Calculated properties

compound  symmetry  method  result
Hf2Co3Si5  Cmc2_1  DFT (r2SCAN)  mean Bader basin volume (Hf) 12.5 Å³; mean Bader basin volume (Co) 13.5 Å³; mean Bader basin volume (Si) 13.5 Å³
MnSiO3 clinopyroxene  -  r²SCAN+U  mean Bader basin volume (Mn) 10.5 Å³; mean Bader basin volume (Si) 2.8 Å³; mean Bader basin volume (O) 14.8 Å³
Ti3Ni  Pm-3n  DFT (r2SCAN)  mean Bader basin volume (Ti) 12.9 Å³; mean Bader basin volume (Ni) 21.2 Å³
Ca5Ag2Sb  I4/mcm  DFT (r2SCAN)  mean Bader basin volume (Ca) 17.8 Å³; mean Bader basin volume (Ag) 44.4 Å³; mean Bader basin volume (Sb) 60.1 Å³
CrGeOS  Amm2  r²SCAN+rVV10  mean Bader basin volume (Cr) 9.3 Å³; mean Bader basin volume (Ge) 21.8 Å³; mean Bader basin volume (O) 12.5 Å³; mean Bader basin volume (S) 20.8 Å³
Ca6Au2S  P2_1/c  DFT (r2SCAN)  mean Bader basin volume (Ca) 19.5 Å³; mean Bader basin volume (Au) 62.5 Å³; mean Bader basin volume (S) 33.1 Å³
Eu2BiFeO7  Imma  r²SCAN+U  mean Bader basin volume (Eu) 15.3 Å³; mean Bader basin volume (Bi) 12.7 Å³; mean Bader basin volume (Fe) 7.7 Å³; mean Bader basin volume (O) 13.5 Å³
Tl3Mg2NiF9  P-3m1  r²SCAN+U  mean Bader basin volume (Tl) 23.3 Å³; mean Bader basin volume (Mg) 4.7 Å³; mean Bader basin volume (Ni) 8.8 Å³; mean Bader basin volume (F) 12.9 Å³
YSc2Au4In  R-3m  DFT (r2SCAN)  mean Bader basin volume (Y) 14.8 Å³; mean Bader basin volume (Sc) 11.4 Å³; mean Bader basin volume (Au) 26.9 Å³; mean Bader basin volume (In) 18.7 Å³
Ba2Bi2CuZnF14  C2/c  r²SCAN+U  mean Bader basin volume (Ba) 24.4 Å³; mean Bader basin volume (Bi) 16.4 Å³; mean Bader basin volume (Cu) 9.2 Å³; mean Bader basin volume (Zn) 9.7 Å³; mean Bader basin volume (F) 14.6 Å³
Sc2Zn15Ga2  R-3m  DFT (r2SCAN)  mean Bader basin volume (Sc) 12.8 Å³; mean Bader basin volume (Zn) 15.1 Å³; mean Bader basin volume (Ga) 17.6 Å³
Ca2Zn2Ga  C2/m  DFT (r2SCAN)  mean Bader basin volume (Ca) 15.7 Å³; mean Bader basin volume (Zn) 28.3 Å³; mean Bader basin volume (Ga) 26.8 Å³
Mg3Ag3AuZn2  P-62m  DFT (r2SCAN)  mean Bader basin volume (Mg) 6.2 Å³; mean Bader basin volume (Ag) 23.4 Å³; mean Bader basin volume (Au) 29.2 Å³; mean Bader basin volume (Zn) 18.2 Å³
V2Co3Ir3  Pmmm  DFT (r2SCAN)  mean Bader basin volume (V) 8.7 Å³; mean Bader basin volume (Co) 10.8 Å³; mean Bader basin volume (Ir) 16.8 Å³
LaEr3S6  P2_1/m  DFT (r2SCAN)  mean Bader basin volume (La) 20.5 Å³; mean Bader basin volume (Er) 14.9 Å³; mean Bader basin volume (S) 28.3 Å³
LaCuZn4  P-6m2  DFT (r2SCAN)  mean Bader basin volume (La) 22.4 Å³; mean Bader basin volume (Cu) 15.4 Å³; mean Bader basin volume (Zn) 16.5 Å³